r2SCAN+rVV10 run on TiO2:Ba,Ta (rutile, 1 Ba_Ti + 2 Ta_Ti in 8 f.u.), space group Cm, lowest-energy configuration sampled, fully relaxed at zero pressure (remark: not checked against measurements; the rutile cell is probably only metastable; the rutile cell is partly reconstructed) finished: mean bond distance around Ta = 1.975 angstrom, length of the shortest bond to any tantalum atom = 1.871 angstrom, effective CN of Ta atoms = 5.7, maximum tantalum offset with respect to its site in the ideal structure = 0.26 angstrom, mean bond distance around Ti = 1.890 angstrom, length of the shortest bond to any titanium atom = 1.756 angstrom